DFT results

[LDA on r2SCAN+rVV10 geometries] freestanding HfO2 membrane with (100) faces and 6 cation layers, derived from the polar oIII polymorph (Pca2_1), polar axis c, 1×2 cell, bare, doped with 1 N for O and 1 F for O per 51 Å² cell, dopants in the second cation layer (remark: not checked against measurements; the doped film is only metastable): N doping energy relative to HF and NH3 as reactants and H2O as product = 1.805 eV per N, doping-induced change in the vacuum level difference (dopant-side surface minus opposite surface) = -0.38 eV
[one-shot HSE06 on r2SCAN+rVV10 orbitals and geometries] free-standing (001) slab of monoclinic (P21/c) ZrO2 with 6 cation layers, 2×1 cell, bare, doped with 1 N for O and 1 F for O per 54 Å² cell, dopants in the second cation layer (remark: not checked against measurements): N doping energy relative to HF and NH3 as reactants and H2O as product = 1.668 eV per N
[one-shot HSE06 on r2SCAN+rVV10 orbitals and geometries] free-standing (-111) slab of monoclinic (P21/c) Hf0.5Zr0.5O2 with 6 cation layers, Hf and Zr in alternate planes, bare, doped with 1 N for O and 1 F for O per 44 Å² cell, dopants in the second cation layer (remark: not checked against measurements): N doping energy relative to HF and NH3 as reactants and H2O as product = 1.443 eV per N
[r2SCAN+rVV10] freestanding (110)-oriented rutile SnO2 (P42/mnm) film 6 cation layers thick, 2×1 cell, bare, doped with 2 N for O and 1 O vacancy per 43 Å² cell, dopants in the middle layers (remark: not checked against measurements): energy of solution of nitrogen from NH3, releasing H2O = 3.092 eV per N, magnitude of the dopant-induced change in the vacuum potential step across the slab = 0.03 eV
[one-shot HSE06 on r2SCAN+rVV10 orbitals and geometries] (10-10) slab in vacuum with 6 cation layers cleaved from bulk wurtzite ZnO (space group P6_3mc), 2×1 surface cell, unpassivated surfaces, 2 N_O and 1 V_O per 34 Å² supercell, dopants in the next-to-outermost cation layer (remark: not checked against measurements): energy of solution of nitrogen from NH3, releasing H2O = 2.587 eV per N